First-principles data

* AgPt2Mg3 (P4/mmm): r²SCAN single-crystal elastic constant C11 163 GPa, single-crystal elastic constant C12 65.5 GPa, single-crystal elastic constant C13 89.2 GPa, single-crystal elastic constant C33 111 GPa, single-crystal elastic constant C44 69.5 GPa, single-crystal elastic constant C66 52.6 GPa
* Sr2RhPd3In4 (P-4m2): r²SCAN modulus of rigidity 13.0 GPa, Young's modulus of elasticity 37.0 GPa, Poisson's ratio ν 0.42, density ρ 7.59 g cm⁻³, bulk modulus under hydrostatic loading 75.4 GPa, elastic anisotropy index Aᵁ 0.81